Simulation summary

Co [No. 194] (uniaxial strain ε_zz, z ⊥ (10-10), ε_xx = ε_yy = ε_xy = 0) was studied in DFT-PBEsol, where its magnetic moment (per 2-atom cell, at 0% tensile strain) equals 3.14 μB, its magnetic moment (per 2-atom cell, at 1.2% tensile strain) equals 3.16 μB, its magnetic moment (per 2-atom cell, at 3% tensile strain) equals 3.18 μB, its magnetic moment (per 2-atom cell, at 6% tensile strain) equals 3.23 μB, its magnetic moment (per 2-atom cell, at 9% tensile strain) equals 3.27 μB and its magnetic moment (per 2-atom cell, at 12% tensile strain) equals 3.32 μB.